Calculated properties

[DFT-PBEsol] substitutional Mo (Si site) at the (101) twin boundary of NiSi in the MnP structure, 0.99 solute atoms per nm² (remark: not checked against measurements; a lower structure may exist): segregation energy from the same sort of site in bulk NiSi (negative if bound) (most stable site) = -1.19 eV